rev-vdW-DF2 run on a parallel bilayer of BN in Ab Bc stacking, under a vertical pressure of 2 GPa, sites lettered from the bottom, anions in capitals (remark: not checked against measurements) finished: valence band edge referenced to the upper vacuum level = -5.868 eV, CB edge position vs. top vacuum level = -1.472 eV